[optB86b-vdW] TiTaGe in I4/mmm: DOS within ~0.2 eV of EF = 0.576 states/eV per atom